r²SCAN+rVV10 predicts that a surface Cu atom (bonded to H and 9 Cu; level with the adsorbate-free surface's top heavy atom; one of 3 alike) beside the adsorbed product of the step NMe2* → MeN=CH2* + H* (earlier: NMe2 is adsorbed alone) on clean Cu(111) (coverage 1.14 per nm²) (remark: the product may have lower forms) has a copper–hydrogen bond length of 1.74 Å, a smallest bond length d(Cu–Cu) of 2.50 Å and a maximum bond distance r_max(Cu–Cu) of 2.59 Å.